ordered Ba$_{0.25}$Sr$_{0.5}$Ca$_{0.25}$Se$_{0.5}$S$_{0.5}$ in P2/m
functional: r2SCAN0
remark: doubtful: it includes the strain energy of another functional's geometry
energy of mixing from BaSr2CaSe4 and BaSr2CaS4 in the P2/m structure: 23.24 meV/atom